{"formula": "Hf2Be17", "sg": "P63/mmc", "xc": "r²SCAN", "incompressibility [GPa]": 133}